Computed values

formula	symmetry	system	functional	remark	result	experiment
YPt₂Cu₂	I4/mmm	(100) slab, 5.6 Å thick	r2SCAN+SOC	doubtful: it includes the strain energy of another functional's geometry	surface energy 1.6 J/m2	-
LuCu₂Si₂	I4/mmm	(100) slab, 5.8 Å thick	HSEsol+SOC	-	calculated band gap 0.0 eV	bulk LuCu2Si2 (I4/mmm): band gap 0 eV (a metal, no gap)
HfTaS₂Se₂	P3m1	S-site Te (next to 3 Hf), on 1 of 8 sublattice sites	HSE06+D3(BJ)	-	density of states within about 0.4 eV of the Fermi level 0.287 states/eV per atom	-
ScCu9Al2	C2/m	neutral Cu vacancy (6-fold site), 36-atom cell	r2SCAN+D3(BJ)-ATM	-	density of states within about 0.4 eV of the Fermi level 0.422 states/eV per atom	-